Computed values

When a (111) film of YSn3 (about 11 Å thick) is calculated with rev-vdW-DF2, the work function is 4.07 eV.
We ran DFT (LDA) on Pd2PtY3Mg3 in P-62m and found that its density of states within about 0.2 eV of the Fermi level is 0.763 states/eV per atom.
When TlHoSe2 in R-3m is calculated with SevenNet-0 (machine-learned potential), the formation energy is -1.40 eV/atom.
When the (010) surface plane of In3Ni7 in C2/m (7.6 Å thick) is calculated with DFT-HSE06, the work function is 4.33 eV.
We ran DFT-r2SCAN on CoIrZrHf in F-43m (remark: not the ground state) and found that its lattice constant a is 6.491 Å, its density is 12.65 g/cm³, its mean distance to the nearest neighbour is 2.811 Å and its mean distance from Co to its 8 nearest neighbours is 2.811 Å.
When a neutral Al-on-Ru antisite in RuPtAl2 in P4/mmm (32-atom cell, from the pure elements) is calculated with optB88-vdW (remark: doubtful: it includes the strain energy of another functional's geometry), the formation energy is 2.29 eV.
When the neutral Vac(La) defect in LaHCl2 in P6_3/mmc (32-atom supercell, referenced to the pure elements) is calculated with HSE06+D3(BJ) (remark: doubtful: it includes the strain energy of another functional's geometry), the formation energy is 8.97 eV.
We ran r2SCAN+D3(BJ)-ATM on the (001) surface plane of WTa10 in C2/m (18.5 Å thick) (remark: doubtful: it includes the strain energy of another functional's geometry) and found that its surface energy is 3.24 J/m2.
We ran DFT (LDA) on a sheet of TaSn2S4Se2 in C2/m (1 layer) and found that its density of states within about 0.2 eV of the Fermi level is 0.209 states/eV per atom.
We ran TM on the (110) surface plane of InCuPtHf in F-43m (9.1 Å thick) (remark: doubtful) and found that its density of states within about 0.2 eV of the Fermi level is 0.555 states/eV per atom.
We ran DFT-r2SCAN on the (010) surface of Cs2Li3I5 in C2/m (9.3 Å film) and found that its electron affinity is 1.47 eV.
We ran MS-PBEl on the (11-20) surface plane of BiSc2Se in R3m (7.8 Å thick) and found that its electron affinity is 3.65 eV.
We ran r2SCAN+rVV10 on a neutral Pt vacancy (site 1 of 3) in Pt3SnSeS7 in Cm (24-atom cell, from the pure elements) and found that its formation energy is 3.92 eV.
When the (100) surface plane of Ni2ZrSi2 in I4/mmm (5.6 Å thick) is calculated with DFT-PBEsol, the surface energy is 2.51 J/m2.
We ran SevenNet-0 (machine-learned potential) on Co5V4 in I4/mmm and found that its formation energy is -0.16 eV/atom.
When CrSnO2 in P63/mmc is calculated with DFT (LDA), the spin polarisation near the Fermi level is 48.06 % and the largest spin moment on one atom is 3.043 μB.